DFT results

compound; system; functional; remark; site-projected s spin magnetisation (PAW sphere) [electrons]; p-orbital spin population in the atom's PAW sphere [electrons]; d contribution to the atomic spin moment inside the PAW sphere [electrons]
low-density amorphous InGaZnO4 (5.24 g/cm³); "In atom (neighbours O at 2.03, 2.14 and 2.27 Å; H at 1.94 Å; nearest metal In at 2.99 Å; 1.79 Å from the defect) at an O vacancy holding one H (charge 0; as H on metal; the missing O was bonded to 2 In and 2 Zn; nearest metals In at 1.8 Å, In at 2.2 Å, Zn at 2.3 Å, Zn at 2.5 Å and Ga at 4.0 Å)"; LAK on r2SCAN geometries; "a learned potential made the glass; this form is never the stable one in HSE06"; 0.029; 0.015; 0.004